4-atom Ti cluster on the Ru(0001) surface, lowest heaped or upright form; r²SCAN+rVV10; r$_{min}$(Ti-Ti) within the cluster 2.74 Å; shortest interatomic distance to Ru in the surface 2.40 Å; total Bader charge of the cluster 2.80 e; Hirshfeld net spin population N↑ − N↓ of the cluster 4.9 μB; E$_{adh}$ (vs. isolated cluster at its as-adsorbed geometry, positive if bound) 13.64 eV
cluster of 3 Ti atoms on Si(111) with each top Si atom bonded to one CH$_3$, lowest heaped or upright form; r²SCAN+rVV10; r$_{min}$(Ti-Ti) within the cluster 2.26 Å; shortest interatomic distance to H in the surface 2.15 Å; total Bader charge of the cluster 0.49 e; Hirshfeld net spin population N↑ − N↓ of the cluster 4.0 μB; E$_{adh}$ (vs. isolated cluster at its as-adsorbed geometry, positive if bound) 0.69 eV
Ti_5 on TiN(111) whose next N layer is fully replaced by O, lowest heaped or upright form; r²SCAN+rVV10 (remark: an idealized termination); r$_{min}$(Ti-Ti) within the cluster 2.47 Å; shortest interatomic distance to O in the surface 1.90 Å; total Bader charge of the cluster 4.62 e; Hirshfeld net spin population N↑ − N↓ of the cluster 4.1 μB; E$_{adh}$ (vs. isolated cluster at its as-adsorbed geometry, positive if bound) 14.21 eV